First-principles data

half-Heusler FeNbSb by PBEsol => modulus of rigidity (Hill average) 87.36 GPa, modulus of elasticity (Hill average) 226.3 GPa, stiffness matrix element C11 342.2 GPa, stiffness matrix element C12 105.0 GPa, stiffness matrix element C44 71.06 GPa, νH 0.295
GaBP2 (P3m1, no. 156), +1% biaxial strain in the (0001) plane by PBEsol => modulus of rigidity (Hill average) 79.17 GPa, modulus of elasticity (Hill average) 189.8 GPa, stiffness matrix element C11 204.7 GPa, stiffness matrix element C12 46.47 GPa, stiffness matrix element C13 37.78 GPa
TaRb3O8 (I-42m, no. 121) by PBEsol => modulus of rigidity (Hill average) 14.65 GPa, modulus of elasticity (Hill average) 38.17 GPa, stiffness matrix element C11 76.12 GPa, stiffness matrix element C12 24.21 GPa, stiffness matrix element C13 15.29 GPa
ThCr2Si2-type ScCo2Si2 by PET-OMAD-S (machine-learned potential) => modulus of rigidity (Hill average) 94.52 GPa, modulus of elasticity (Hill average) 237.4 GPa, stiffness matrix element C11 261.8 GPa, stiffness matrix element C12 111.8 GPa, stiffness matrix element C13 107.2 GPa, stiffness matrix element C33 284.4 GPa